[HSE] CrSrF₆ (R3̄): calculated energy gap = 3.22 eV
[r²SCAN + SOC] Al₂Si₂O₇ (C2/c): valence-band spin splitting = 0.00 meV, valence-band spin-splitting strength α_v = 0.00 eV Å, spin-splitting energy ΔE (CB) = 0.00 meV, coefficient α of the linear-in-k spin splitting in the conduction band = 0.00 eV Å
[r²SCAN+U shifted to the HSE06 gap] Mg14MnCrO16 (Pmmm): calculated absorption onset energy minus bandgap = 0.59 eV, E_onset (direct absorption, α = 10/μm) = 2.96 eV, α_dir(589 nm) = 0.00 per μm, ideal solar cell efficiency for a 0.5 μm thick absorber with direct absorption only = 2.8 %
[r²SCAN] Rh₂Ca₂AsP (Pmc2₁): Rh–P nearest-neighbor distance = 2.19 Å, Rh–As nearest-neighbor distance = 2.50 Å, Ca–P nearest-neighbor distance = 3.01 Å, Ca–Rh nearest-neighbor distance = 3.02 Å